Calculated properties

Crystal  Space group  Theory  Result
Ag6InGa5  C2/m  DFT (r2SCAN)  occupation n_4s per Ga atom 1.3; DOS-weighted average of E − EF over occupied Ga 4s states -5.97 eV; occupation n_4p per Ga atom 2.2; DOS-weighted average of E − EF over occupied Ga 4p states -3.78 eV
I2 Li1 O8 V1  #14  DFT (r2SCAN)  occupation n_3d per V atom 2.9; centroid of the occupied V 3d PDOS (E_VBM = 0) -2.94 eV; occupation n_5p per I atom 2.2; centroid of the occupied I 5p PDOS (E_VBM = 0) -5.08 eV; occupation n_2p per O atom 4.9; centroid of the occupied O 2p PDOS (E_VBM = 0) -2.27 eV
Br2 C4 Cs2 N4 Pt1  #15  DFT (r2SCAN)  occupation n_5p per Cs atom 6.0; centroid of the occupied Cs 5p PDOS (E_VBM = 0) -6.03 eV; occupation n_5d per Pt atom 8.2; centroid of the occupied Pt 5d PDOS (E_VBM = 0) -4.07 eV; occupation n_2p per C atom 2.6; centroid of the occupied C 2p PDOS (E_VBM = 0) -3.00 eV
Al4 Co3 Pt1  #123  DFT (r2SCAN)  occupation n_5d per Pt atom 9.0; DOS-weighted average of E − EF over occupied Pt 5d states -4.77 eV; occupation n_3d per Co atom 8.1; DOS-weighted average of E − EF over occupied Co 3d states -2.11 eV; occupation n_3p per Al atom 2.3; DOS-weighted average of E − EF over occupied Al 3p states -4.67 eV
Hf4 In3 N3 Zr2  #15  DFT (r2SCAN)  occupation n_5p per In atom 2.2; DOS-weighted average of E − EF over occupied In 5p states -3.06 eV; occupation n_2p per N atom 4.0; DOS-weighted average of E − EF over occupied N 2p states -5.79 eV
Rb2CeNpN4  P2/m  DFT (r2SCAN)  occupation n_4p per Rb atom 5.9; centroid of the occupied Rb 4p PDOS (E_VBM = 0) -12.10 eV; occupation n_5d per Ce atom 1.7; centroid of the occupied Ce 5d PDOS (E_VBM = 0) -2.49 eV; occupation n_4f per Ce atom 1.0; centroid of the occupied Ce 4f PDOS (E_VBM = 0) -1.16 eV
Cu2 Ge1 Te2  #15  r2SCAN+rVV10  occupation n_3d per Cu atom 9.7; DOS-weighted average of E − EF over occupied Cu 3d states -3.38 eV; occupation n_4s per Ge atom 1.9; DOS-weighted average of E − EF over occupied Ge 4s states -7.95 eV; occupation n_4p per Ge atom 2.3; occupation n_5s per Te atom 1.8
Ga1 Mo3 Ti4  #47  DFT (r2SCAN)  occupation n_4p per Ga atom 2.6; DOS-weighted average of E − EF over occupied Ga 4p states -2.52 eV
O5 Pb2 W1  #12  DFT (r2SCAN)  occupation n_2p per O atom 4.8; centroid of the occupied O 2p PDOS (E_VBM = 0) -2.69 eV
SrGeV2O8  C2/m  DFT (r2SCAN)  occupation n_4s per Ge atom 0.5; centroid of the occupied Ge 4s PDOS (E_VBM = 0) -7.48 eV; occupation n_4p per Ge atom 0.9; centroid of the occupied Ge 4p PDOS (E_VBM = 0) -4.82 eV; occupation n_3d per V atom 2.9; centroid of the occupied V 3d PDOS (E_VBM = 0) -3.05 eV
Ru2Rh4Pd  R-3m  DFT (r2SCAN)  occupation n_4d per Ru atom 7.1; DOS-weighted average of E − EF over occupied Ru 4d states -3.28 eV; occupation n_4d per Rh atom 8.1; DOS-weighted average of E − EF over occupied Rh 4d states -3.11 eV; occupation n_4d per Pd atom 9.2; DOS-weighted average of E − EF over occupied Pd 4d states -3.05 eV
Ga1 La1 Sn1  #9  DFT (r2SCAN)  occupation n_5d per La atom 2.2; DOS-weighted average of E − EF over occupied La 5d states -2.34 eV; occupation n_4f per La atom 0.1; DOS-weighted average of E − EF over occupied La 4f states -1.65 eV; occupation n_4s per Ga atom 1.1; DOS-weighted average of E − EF over occupied Ga 4s states -6.92 eV
Mo1 W6  #148  DFT (r2SCAN)  occupation n_5d per W atom 4.9; DOS-weighted average of E − EF over occupied W 5d states -3.24 eV; occupation n_4d per Mo atom 5.2; DOS-weighted average of E − EF over occupied Mo 4d states -3.13 eV
Al1 Ga1 Ti1  #63  DFT (r2SCAN)  occupation n_3p per Al atom 2.2; DOS-weighted average of E − EF over occupied Al 3p states -3.41 eV
Ga1 Ge1 O3  #162  DFT (r2SCAN)  occupation n_4s per Ga atom 0.5; centroid of the occupied Ga 4s PDOS (E_VBM = 0) -6.25 eV; occupation n_4p per Ga atom 0.7; centroid of the occupied Ga 4p PDOS (E_VBM = 0) -4.25 eV; occupation n_4s per Ge atom 0.8; centroid of the occupied Ge 4s PDOS (E_VBM = 0) -7.49 eV
ordered K0.5Li0.5NpTe2  #63  r2SCAN+rVV10  occupation n_3p per K atom 6.0; centroid of the occupied K 3p PDOS (E_VBM = 0) -14.43 eV; occupation n_6d per Np atom 2.0; occupation n_5f per Np atom 4.2; centroid of the occupied Np 5f PDOS (E_VBM = 0) -1.00 eV; occupation n_5s per Te atom 1.7
Nb3 Ru1 Ta2  #65  DFT (r2SCAN)  occupation n_5d per Ta atom 4.0; DOS-weighted average of E − EF over occupied Ta 5d states -1.80 eV; occupation n_4d per Nb atom 4.2; DOS-weighted average of E − EF over occupied Nb 4d states -2.11 eV; occupation n_4d per Ru atom 7.2; DOS-weighted average of E − EF over occupied Ru 4d states -2.81 eV
Na2 O5 Ti1 V1  #36  r2SCAN+U  occupation n_3d per Ti atom 1.9; centroid of the occupied Ti 3d PDOS (E_VBM = 0) -4.15 eV; occupation n_3d per V atom 3.0; centroid of the occupied V 3d PDOS (E_VBM = 0) -3.85 eV; occupation n_2p per O atom 5.0; centroid of the occupied O 2p PDOS (E_VBM = 0) -3.70 eV
La2MnRhO6  C2/m  r2SCAN+U  occupation n_5d per La atom 1.1; centroid of the occupied La 5d PDOS (E_VBM = 0) -4.03 eV; occupation n_4f per La atom 0.2; centroid of the occupied La 4f PDOS (E_VBM = 0) -3.04 eV; occupation n_3d per Mn atom 4.9; centroid of the occupied Mn 3d PDOS (E_VBM = 0) -4.14 eV
C14 MoBe2  #194  DFT (r2SCAN)  occupation n_4d per Mo atom 5.1; DOS-weighted average of E − EF over occupied Mo 4d states -2.37 eV
B1 Cl12 La7  #148  r2SCAN+rVV10  occupation n_3p per Cl atom 5.4; DOS-weighted average of E − EF over occupied Cl 3p states -5.51 eV
Al1 Fe1 Hf4  #124  DFT (r2SCAN)  occupation n_5d per Hf atom 3.0; DOS-weighted average of E − EF over occupied Hf 5d states -1.65 eV; occupation n_3d per Fe atom 6.9; DOS-weighted average of E − EF over occupied Fe 3d states -1.87 eV; occupation n_3p per Al atom 2.5; DOS-weighted average of E − EF over occupied Al 3p states -2.37 eV
Cr3TeBr7  P3m1  r2SCAN+U+rVV10  occupation n_3d per Cr atom 4.6; centroid of the occupied Cr 3d PDOS (E_VBM = 0) -2.15 eV; occupation n_5s per Te atom 1.8; centroid of the occupied Te 5s PDOS (E_VBM = 0) -10.02 eV; occupation n_5p per Te atom 4.2; centroid of the occupied Te 5p PDOS (E_VBM = 0) -1.37 eV
Au3 Ge1 La2  #25  DFT (r2SCAN)  occupation n_5d per La atom 2.1; DOS-weighted average of E − EF over occupied La 5d states -2.81 eV; occupation n_4f per La atom 0.2; DOS-weighted average of E − EF over occupied La 4f states -2.11 eV; occupation n_5d per Au atom 9.6; DOS-weighted average of E − EF over occupied Au 5d states -4.91 eV
Ca1 F6 Ti1  #225  DFT (r2SCAN)  occupation n_3d per Ti atom 1.7; centroid of the occupied Ti 3d PDOS (E_VBM = 0) -2.48 eV; occupation n_2p per F atom 5.6; centroid of the occupied F 2p PDOS (E_VBM = 0) -1.28 eV
C10H12N2O  #2  r2SCAN+rVV10  occupation n_2p per N atom 3.5; centroid of the occupied N 2p PDOS (E_VBM = 0) -5.24 eV
As1 Pd3 Sr1  #129  DFT (r2SCAN)  occupation n_4d per Pd atom 9.4; DOS-weighted average of E − EF over occupied Pd 4d states -2.75 eV; occupation n_4s per As atom 1.6; DOS-weighted average of E − EF over occupied As 4s states -11.81 eV; occupation n_4p per As atom 3.8; DOS-weighted average of E − EF over occupied As 4p states -3.84 eV
Cs5SbS4F2  Amm2  r2SCAN+rVV10  occupation n_5p per Cs atom 6.0; centroid of the occupied Cs 5p PDOS (E_VBM = 0) -7.36 eV; occupation n_5s per Sb atom 1.3; centroid of the occupied Sb 5s PDOS (E_VBM = 0) -10.07 eV; occupation n_5p per Sb atom 2.5; centroid of the occupied Sb 5p PDOS (E_VBM = 0) -5.23 eV
Cd1 Ga2 Se3 Te1  #1  r2SCAN+rVV10  occupation n_4d per Cd atom 10; centroid of the occupied Cd 4d PDOS (E_VBM = 0) -8.11 eV; occupation n_4s per Ga atom 1.1; centroid of the occupied Ga 4s PDOS (E_VBM = 0) -6.99 eV; occupation n_4p per Ga atom 1.8; occupation n_5s per Te atom 1.7
C16H10F2O3  #2  r2SCAN+rVV10  occupation n_2p per C atom 2.6; centroid of the occupied C 2p PDOS (E_VBM = 0) -5.13 eV; occupation n_1s per H atom 0.7; centroid of the occupied H 1s PDOS (E_VBM = 0) -5.60 eV; occupation n_2p per O atom 4.2; centroid of the occupied O 2p PDOS (E_VBM = 0) -4.22 eV
Ba3 Na1 O6 Pd1  #167  DFT (r2SCAN)  occupation n_5p per Ba atom 5.8; DOS-weighted average of E − EF over occupied Ba 5p states -10.72 eV; occupation n_4d per Pd atom 7.8; DOS-weighted average of E − EF over occupied Pd 4d states -4.03 eV; occupation n_2p per O atom 5.2; DOS-weighted average of E − EF over occupied O 2p states -1.63 eV
Br6 Na1 O2 W2  #44  r2SCAN+U+rVV10  occupation n_5d per W atom 3.8; DOS-weighted average of E − EF over occupied W 5d states -4.57 eV; occupation n_2p per O atom 4.8; DOS-weighted average of E − EF over occupied O 2p states -5.48 eV; occupation n_4p per Br atom 5.3; DOS-weighted average of E − EF over occupied Br 4p states -3.26 eV